First-principles data

According to rev-vdW-DF2, isolated Ca atom on defective free-standing ML 1H-NbS2 (one V_S, upper S sublayer) (initial adsorption site, atom arriving from below) has a net Bader charge of Ca of 1.46 e, a m_Hirshfeld(Ca) of 0.00 μB, a net magnetic moment (spin) of 0.0 μB, a shortest calcium–sulfur distance of 2.58 Å and a shortest calcium–niobium distance of 3.60 Å.

At the r²SCAN level, Ca on Si's site in RhSi in Pnma shows a Ca Bader charge of 1.22 e, a Ca site moment, m(Ca) of 0 μB, a trace of the relaxation volume tensor of 12.3 Å3, a closest Ca-Rh contact of 2.57 Å and a closest Ca-Si contact of 2.87 Å.

According to r²SCAN, Ca on Al's site next to Ti on Al's site in wurtzite AlN in P63mc (charge 0, atom: Ca with 4 N at 2.19 to 2.23 Å, part of the defect) has a ground-state partial charge on calcium from Bader analysis of 1.40 e.

According to r2SCAN+rVV10, one Ca atom on free-standing monolayer 1T-PtSe2 with one Pt vacancy (where it lands from above) (remark: the atom pulls one of the sheet's from its place) has a net Bader charge of Ca of 1.46 e, a m_Hirshfeld(Ca) of 0.00 μB, a net magnetic moment (spin) of 0.0 μB and a shortest calcium–selenium distance of 2.78 Å.

According to r²SCAN, interstitial Ca in a-SiCN:H with 21 at.% H (q = 0 e, averaged over the simulation cells) (remark: the glass is a bond-switching model; the guest binds to a flaw of the glass in some cells) has a Bader charge of Ca in the initial-state minimum before the hop of 1.57 e, a net spin moment at the start of migration of 0.0 μB, a d_min(Ca–X), X = any atom, migration initial state of 2.32 Å and a lattice strain energy of the amorphous network before the migration jump of 2.16 eV.